Relaxed structures from a DFT study of an O vacancy near the interface of HfO2/SiO2 on Si(110)

They can include metastable forms and reference structures, such as a clean host or a free molecule. Learned potentials proposed many of the starting structures, and made any amorphous part.

A periodic cell (H8Hf68O259Si244, charge +1, net moment 1 μB), relaxed in HSE06:
579
Lattice="10.8885 11.549 0 -10.8885 11.549 0 -0.6497 0.8591 35.8661" pbc="T T T"
Si 2.382 5.857 0.197
Si 2.386 17.407 0.194
Si -2.885 6.004 0.29
Si 1.162 7.912 0.334
Si -4.197 7.978 0.279
Si 6.692 7.979 0.273
Si -8.354 9.866 0.267
Si 2.533 9.864 0.26
Si -3.005 10.04 0.345
Si 7.887 10.039 0.348
Si -2.883 17.557 0.283
Si 1.167 19.462 0.337
Si -4.137 15.517 0.36
Si 6.751 15.512 0.361
Si -4.405 11.933 0.533
Si 6.486 11.93 0.536
Si -2.796 13.6 0.527
Si 8.095 13.598 0.53
Si -8.316 13.689 0.478
Si 2.574 13.687 0.473
Si 1.091 3.944 0.556
Si -9.667 11.775 0.581
Si 1.221 11.775 0.57
Si 1.096 15.493 0.551
Si 3.908 5.966 2.097
Si 3.91 17.515 2.097
Si -5.603 7.911 2.201
Si 5.285 7.911 2.192
Si -7.018 9.803 2.241
Si 3.869 9.802 2.233
Si -1.573 5.984 2.285
Si -0.19 7.922 2.29
Si -1.581 9.858 2.274
Si -5.555 15.62 2.28
Si 5.335 15.619 2.279
Si -1.569 17.533 2.277
Si -0.186 19.471 2.292
Si -1.577 21.408 2.277
Si -1.469 2.101 2.435
Si -5.729 11.761 2.408
Si 5.16 11.758 2.408
Si -6.978 13.732 2.389
Si -1.469 13.651 2.429
Si 3.913 13.731 2.383
Si -0.139 0.176 2.473
Si -0.216 4.061 2.459
Si -0.142 11.723 2.457
Si -0.213 15.609 2.452
Si 2.566 5.992 4.121
Si 2.568 17.541 4.121
Si -2.909 6.001 4.216
Si -4.297 7.899 4.179
Si 1.164 7.896 4.213
Si 6.596 7.898 4.165
Si -8.346 9.8 4.212
Si -2.922 9.814 4.211
Si 2.542 9.798 4.202
Si 7.97 9.815 4.214
Si -4.274 11.741 4.247
Si 6.615 11.738 4.247
Si -4.253 15.625 4.231
Si 6.636 15.624 4.232
Si -2.906 17.549 4.208
Si 1.166 19.446 4.214
Si 1.181 4.095 4.317
Si -9.666 11.739 4.334
Si 1.223 11.738 4.31
Si -8.373 13.713 4.279
Si -2.929 13.674 4.262
Si 2.517 13.711 4.268
Si 7.958 13.671 4.265
Si 1.184 15.644 4.311
Si -1.562 5.994 6.146
Si 3.888 5.984 6.097
Si -5.64 7.899 6.114
Si -0.181 7.897 6.147
Si 5.254 7.897 6.095
Si -6.983 9.823 6.142
Si -1.56 9.814 6.141
Si 3.907 9.817 6.128
Si -5.641 11.757 6.147
Si 5.25 11.752 6.148
Si -5.633 15.616 6.136
Si 5.258 15.615 6.136
Si -1.558 17.542 6.136
Si 3.888 17.533 6.099
Si -0.18 19.45 6.146
Si -1.558 21.367 6.148
Si -1.553 2.133 6.184
Si -0.202 4.072 6.222
Si -0.2 11.746 6.159
Si 10.691 11.748 6.193
Si -6.989 13.692 6.169
Si -1.55 13.684 6.18
Si 3.906 13.69 6.155
Si -0.196 15.623 6.216
Si -2.939 5.992 8.047
Si 6.583 7.898 8.024
Si 1.191 11.748 8.026
Si -2.933 17.539 8.037
Si 1.198 19.466 8.05
Si 1.163 4.059 8.143
Si 2.538 5.964 8.058
Si -4.318 7.898 8.051
Si 1.195 7.905 8.055
Si -8.341 9.838 8.078
Si -2.95 9.814 8.055
Si 2.546 9.827 8.059
Si 7.949 9.821 8.067
Si -9.704 11.753 8.081
Si -4.288 11.76 8.059
Si 6.6 11.759 8.065
Si -8.357 13.689 8.088
Si -2.921 13.686 8.104
Si 2.536 13.687 8.065
Si 7.971 13.682 8.109
Si -4.285 15.605 8.061
Si 1.179 15.609 8.132
Si 6.606 15.605 8.063
Si 2.543 17.526 8.062
Si -1.532 6.016 9.92
Si 5.191 7.878 9.922
Si -0.229 11.731 9.862
Si -1.501 17.56 9.892
Si -0.171 19.484 9.948
Si -1.516 2.127 10.02
Si 3.868 5.925 10.02
Si -5.692 7.903 9.975
Si -0.175 7.921 9.956
Si -7.023 9.844 10.049
Si -1.573 9.816 9.959
Si 3.87 9.828 10.021
Si -5.657 11.761 9.967
Si 5.22 11.761 9.967
Si -7.038 13.686 10.034
Si -1.512 13.68 10.008
Si 3.85 13.694 10.012
Si -5.621 15.577 10.001
Si 5.256 15.59 9.991
Si 3.87 17.494 10.029
Si -1.566 21.383 9.985
Si -0.199 23.29 9.962
Si -0.214 4.085 10.071
Si -0.196 15.632 10.055
Si 6.635 7.857 11.741
Si 1.085 11.732 11.744
Si -2.886 6.037 11.801
Si -4.286 7.919 11.841
Si -4.235 11.781 11.819
Si 6.613 11.782 11.841
Si 2.322 13.723 11.835
Si -4.056 15.578 11.781
Si 6.794 15.596 11.786
Si -2.833 17.552 11.775
Si 1.213 19.432 11.847
Si 1.205 7.869 11.862
Si -2.899 9.828 11.914
Si 7.93 9.81 11.895
Si -9.798 11.746 11.905
Si -8.541 13.725 11.89
Si 2.501 5.939 11.979
Si 2.48 9.845 11.956
Si -8.402 9.862 12.004
Si -2.803 13.615 11.974
Si 8.04 13.629 11.951
Si 2.5 17.498 11.983
Si 0.993 4.07 12.111
Si 0.99 15.624 12.106
Si -5.516 15.684 13.517
Si 5.32 15.67 13.515
Si 5.324 7.998 13.638
Si -5.719 12.004 13.58
Si 5.096 11.997 13.588
Si -7.031 13.917 13.6
Si 3.786 13.906 13.579
Si 4.057 9.925 13.726
Si -0.166 11.69 13.692
Si -0.156 19.335 13.703
Si -0.333 23.198 13.734
Si -1.662 5.995 13.778
Si 4.026 6.006 13.787
Si -0.121 7.774 13.76
Si -5.623 8.054 13.767
Si -1.448 9.678 13.803
Si -6.87 10.01 13.816
Si -1.646 17.523 13.783
Si 4.009 17.565 13.811
Si -1.527 21.194 13.771
Si -0.503 3.985 14.088
Si -1.687 13.435 14.105
Si 9.139 13.455 14.069
Si -0.468 15.524 14.124
O 1.194 11.8 14.672
H -4.975 12.235 14.82
H -2.624 6.199 14.899
O 6.304 8.288 14.924
H 5.783 12.277 14.851
H -2.627 17.745 14.881
O -4.682 8.361 15.08
O -7.554 14.337 15.138
O 3.252 14.325 15.116
O 0.771 19.42 15.094
O 0.795 7.782 15.16
O -2.222 9.316 15.219
O 5.588 15.515 15.181
O -5.235 15.551 15.185
O 3.5 5.48 15.295
O 8.132 13.052 15.336
O 3.45 17.014 15.295
O -2.192 20.847 15.25
O 3.831 9.691 15.355
O -7.22 10.135 15.448
O -2.637 13.013 15.417
O 0.192 4.245 15.596
O 0.245 15.746 15.626
Si -6.754 15.599 15.838
Si 4.068 15.574 15.83
Si 7.211 9.2 15.883
Si -3.654 9.236 15.958
O 6.769 10.759 16.037
O -4.057 10.798 16.163
Si 1.219 11.481 16.241
O 0.389 10.103 16.406
Si 0.901 8.576 16.55
Si 7.52 12.122 16.533
Si 0.932 20.123 16.506
O 0.439 21.704 16.46
Si -3.255 12.13 16.649
O -9.843 12.883 16.602
Si 3.42 9.868 16.882
O 2.66 11.298 16.934
Si -7.468 9.849 16.992
O 0.489 12.651 17.014
O 2.46 20.084 17.038
Si -0.213 4.461 17.124
O 2.398 8.63 17.161
Si -9.821 11.391 17.231
Si -0.12 16.001 17.165
O -1.584 5.284 17.329
O 7.144 8.466 17.308
O -1.48 16.877 17.324
O -3.639 8.483 17.37
O -6.801 15.474 17.431
O 4.028 15.45 17.42
O 8.719 11.629 17.506
O 6.463 12.947 17.467
O -8.312 11.088 17.62
O -4.306 12.98 17.569
O -0.006 19.507 17.637
O -0.05 7.947 17.668
O -2.084 11.624 17.654
O -0.485 3.027 17.874
O 0.954 5.17 17.979
O -0.453 14.678 18.024
O 1.064 16.761 17.97
Si 0.686 1.977 18.06
O -6.28 9.729 18.087
O 4.506 9.876 18.084
Si 0.486 13.436 18.396
O -3.876 5.866 18.639
O -3.808 17.373 18.645
Si -2.291 5.712 18.693
O -10.644 11.969 18.654
Si -2.212 17.254 18.686
Si 6.487 13.333 19.046
O 1.947 13.813 19
O -8.996 13.91 19.048
O -1.914 7.278 19.139
O -1.891 18.843 19.094
Hf -4.039 19.414 19.123
Hf -4.027 7.914 19.177
Si -0.407 7.932 19.217
Si -4.302 13.344 19.153
Si -0.388 19.496 19.187
Hf 9.03 10.989 19.329
O 7.287 14.69 19.294
Hf 3.648 15.23 19.329
O -3.503 14.7 19.403
Hf -7.12 15.318 19.36
Hf -1.737 11.083 19.494
Si 1.206 5.444 19.576
O -0.094 12.53 19.646
Si 1.265 17.052 19.571
O -6.095 7.848 19.713
O 4.809 7.898 19.687
Si -6.612 9.423 19.672
Si 4.258 9.477 19.654
O 5 13.583 19.729
O 2.789 5.491 19.76
O 7.713 9.576 19.79
O -5.801 13.614 19.796
O 2.846 17.097 19.807
O -3.151 9.591 19.893
O 7.245 12.123 19.866
O -0.498 20.954 19.87
O 0.561 6.894 19.976
O -0.497 9.363 19.969
O -3.571 12.135 20
O 0.593 18.487 19.959
O -1.917 4.953 20.07
O -8.098 9.768 20.132
O -1.832 16.526 20.079
O 2.775 9.789 20.156
O 0.526 4.309 20.493
O 0.618 15.866 20.451
O 5.008 16.282 20.526
O -5.806 16.406 20.498
Hf -3.902 4.51 20.709
O -5.612 10.094 20.742
O 5.285 10.14 20.707
Hf -3.824 16.124 20.745
O -4.186 6.674 21.019
O -4.102 18.3 21.011
Hf -9.134 13.048 21.105
Hf 1.629 12.985 21.064
O -7.783 14.523 21.132
O 3.002 14.476 21.126
O 9.117 11.354 21.33
Hf 4.498 18.149 21.429
Hf 4.605 6.7 21.503
O -1.815 11.213 21.539
Hf -3.929 10.724 21.619
Hf 6.943 10.829 21.56
O -10.118 11.274 21.84
O 3.196 12.022 21.807
O -7.628 12.052 21.82
Hf -0.788 4.816 21.937
Hf -0.732 16.112 21.915
O 0.753 11.175 21.994
Hf -6.201 13.677 22.024
Hf 4.598 13.652 21.977
O 6.417 14.568 22.039
O 3.117 19.511 22.031
O -1.327 7.292 22.111
O 3.178 7.989 22.062
Hf -8.343 9.993 22.131
O -4.432 14.655 22.097
O -1.259 19.116 22.078
Hf -0.879 9.341 22.227
Hf 2.523 9.997 22.16
Hf -0.833 21.078 22.153
O -2.857 4.99 22.533
O -2.7 16.628 22.495
O -3.034 20.845 22.528
O -3.045 9.13 22.577
O -5.166 12.008 22.631
O 5.674 12.001 22.612
O -1.347 2.995 22.728
O -1.431 14.361 22.706
O 3.499 5.595 22.809
Hf -3.18 7.069 22.83
O -9.774 13.714 22.827
O 1.02 13.695 22.813
O 3.375 17.119 22.802
Hf -3.039 18.728 22.784
O 0.978 8.738 22.911
O 0.997 20.404 22.922
O 0.647 5.542 22.971
O 0.514 17.114 22.953
O -5.28 7.369 23.111
O 5.715 7.437 23.121
Hf -0.698 0.969 23.217
Hf -0.708 12.358 23.237
Hf 1.781 18.544 23.435
Hf 1.857 6.977 23.473
O 8.264 12.589 23.744
O 3.776 14.434 23.718
O -7.08 14.459 23.738
Hf 7.617 14.516 23.726
O -7.068 10.018 23.755
O 3.821 10.021 23.782
Hf -3.259 14.386 23.787
O -1.052 22.132 23.809
O -1.06 10.415 23.878
O -2.617 12.451 23.905
O -4.866 16.228 24.459
O 5.985 16.238 24.456
Hf 4.016 16.386 24.537
Hf -5.996 8.473 24.632
Hf 4.941 8.51 24.645
O -4.571 10.097 24.606
O 6.332 10.137 24.615
Hf -5.886 11.653 24.587
Hf 5.009 11.688 24.579
Hf -6.823 16.404 24.566
Hf 1.932 13.825 24.739
O -2.519 18.296 24.736
O -2.529 6.687 24.758
O 3.409 7.118 24.848
O -4.801 13.398 24.805
O 6.105 13.417 24.786
Hf -8.924 13.868 24.758
O 3.331 18.664 24.822
O 0.241 12.644 25
O -10.668 12.757 24.993
O 2.138 4.294 25.291
O -7.721 12.326 25.257
O 3.168 12.321 25.258
O 2.098 15.81 25.267
O 0.703 18.345 25.344
O 0.74 6.799 25.357
Hf -2.575 10.506 25.418
Hf 8.32 10.531 25.373
O -2.922 3.531 25.649
O -2.901 15.045 25.655
O -1.136 20.771 25.913
Hf -3.728 5.441 26.035
O -5.016 7.084 26.001
O -1.173 9.165 26.013
Hf -3.699 16.996 26.002
O -4.978 18.629 26.013
Hf -1.052 7.294 26.118
Hf -1.06 18.893 26.108
O 8.924 12.037 26.406
O -1.945 11.985 26.476
O -6.367 9.229 26.594
O 4.574 9.241 26.604
O -5.608 11.799 26.64
O 5.298 11.808 26.635
O 3.906 16.961 26.646
O 3.926 5.428 26.679
Hf 6.465 13.891 26.733
Hf 1.783 5.691 26.837
Hf -4.436 13.898 26.756
Hf 1.77 17.218 26.8
O -9.258 13.597 26.888
O 1.622 13.587 26.879
O 7.417 9.851 27.045
Hf -10.962 12.085 27.033
O -3.517 9.842 27.072
Hf -0.058 12.053 27.061
O -6.461 14.118 27.211
O 4.428 14.111 27.19
O -2.282 6.13 27.335
O -2.267 17.684 27.31
O -9.137 10.844 27.373
O 1.767 10.825 27.383
Hf -7.614 12.346 27.421
Hf 3.284 12.342 27.414
O -4.631 15.832 27.397
O 6.246 15.817 27.417
Hf -6.424 7.334 27.47
Hf 4.505 7.351 27.475
O 0.175 4.667 27.578
O 2.493 7.558 27.617
O 0.166 16.227 27.575
O 2.454 19.09 27.606
Hf -5.155 10.198 27.927
Hf 5.789 10.221 27.929
O -0.065 7.378 27.969
O -0.117 18.991 27.971
Hf 1.144 9.032 28.281
Hf 1.135 20.599 28.277
Hf -6.456 15.748 28.437
Hf 4.416 15.721 28.431
O -0.409 1.768 28.46
O 2.488 4.549 28.488
O -0.468 10.446 28.495
O -4.04 13.195 28.518
O 6.847 13.177 28.505
O -0.396 13.301 28.482
O 2.478 16.097 28.463
O -0.488 22.019 28.466
Hf 1.06 3.047 28.71
Hf 1.055 14.594 28.704
O -5.535 8.496 28.939
O 5.4 8.517 28.945
Hf -1.1 5.662 28.992
O -6.578 11.435 29.017
O 4.32 11.433 29.008
Hf -1.102 17.226 28.983
O -5.955 17.624 29.044
O 4.908 17.605 29.03
O -8.241 13.368 29.269
O 2.656 13.377 29.256
O 8.041 11.283 29.645
O -2.616 4.612 29.733
O -2.824 11.303 29.653
O -2.616 16.176 29.728
Si -1.362 10.644 29.846
Si -1.371 22.197 29.827
Si -3.558 12.71 29.97
Si 7.322 12.703 29.961
O 0.209 4.334 30.142
O 1.748 8.951 30.088
O 0.208 15.887 30.134
O 1.751 20.512 30.082
O -1.679 9.18 30.344
O -6.198 14.845 30.328
O 4.689 14.833 30.324
O -1.654 20.727 30.326
O -1.147 6.754 30.634
Hf -5.525 7.21 30.645
Hf -6.771 12.688 30.602
Hf 4.115 12.677 30.595
O -2.538 13.749 30.634
O 8.349 13.733 30.63
O -1.139 18.303 30.636
Hf 5.378 7.231 30.656
O -0.465 11.486 30.882
O -4.844 12.454 30.902
O 6.041 12.452 30.901
O -0.483 23.048 30.864
O -3.662 7.545 31.035
Si -2.707 3.733 31.076
Si -2.706 15.299 31.074
O -3.647 19.111 31.051
Si -2.103 7.905 31.21
Si -2.086 19.464 31.209
O -6.895 8.382 31.378
O 3.996 8.396 31.38
Si 2.404 8.482 31.51
Si 2.403 20.034 31.504
O 0.427 2.31 31.647
O 0.426 13.865 31.646
Si 0.059 3.893 31.716
Si 0.06 15.449 31.708
Si -5.688 15.599 31.728
Si 5.199 15.583 31.725
O -6.038 17.147 31.712
O 4.843 17.13 31.707
O 1.801 7.04 31.928
O 6.796 15.437 31.878
O -4.091 15.453 31.878
O 1.789 18.597 31.922
O -1.492 4.08 32.111
O -7.589 11.785 32.136
O 3.299 11.772 32.127
Si -11.117 12.444 32.134
Si -0.222 12.449 32.14
O -1.49 15.644 32.107
O 1.104 4.66 32.672
O 2.003 9.514 32.67
O 1.107 16.215 32.665
O -1.866 19.896 32.749
O 2.016 21.066 32.668
O -1.895 8.325 32.756
O -6.459 14.663 32.828
O 4.43 14.651 32.827
O -1.606 12.66 32.941
O 9.282 12.658 32.944
Si -8.604 11.031 33.147
Si 2.285 11.028 33.147
O -10.03 11.776 33.1
O 0.868 11.79 33.112
Si 1.283 6.197 33.195
Si 1.282 17.75 33.191
O -0.19 6.617 33.674
O -0.189 18.167 33.679
Si -1.315 7.677 34.094
Si -1.309 19.235 34.091
O 2.259 6.414 34.489
Si -1.936 12.699 34.515
Si 8.956 12.695 34.519
Si -6.541 14.619 34.459
Si 4.35 14.612 34.458
O 2.262 17.968 34.483
O -8.155 10.947 34.712
O 2.74 10.939 34.71
O -2.482 6.899 34.892
H 5.146 8.812 34.945
O -2.731 11.335 34.905
O 8.159 11.332 34.906
O -2.749 14.041 34.936
O 8.146 14.038 34.941
O -8.083 14.627 34.941
O 2.808 14.624 34.936
O -2.489 18.461 34.877
H -5.752 8.805 34.957
O -0.634 8.829 35.001
O 5.029 13.246 35.013
O -5.862 13.251 35.011
O -5.78 15.967 34.959
O 5.112 15.961 34.957
O -0.63 20.381 35.006
O -0.516 1.231 35.248
O -0.519 12.79 35.241
H -0.503 4.632 35.285
H -0.498 16.18 35.279
